a mean-field microkinetic model on optB88-vdW//rev-vdW-DF2 (worse than guessing on published processes) run on thermal atomic layer deposition of Co on Co(0001) using Co(CH2CHCH2)(CO)3, O2 and NH3, pulsed in that order, doses: 10 Pa for 2 s then 100 Pa for 10 s then 100 Pa for 10 s, with 5 s purges (remark: this model missed its lab check; the model has no sink for the precursor's carbon, so any that stays limits growth; no sign that the precursor is stable; saturation is unsure, as dense layers rebuild the surface) finished: highest temperature of the ALD window (scanned from 50 to 400 °C) = 400 °C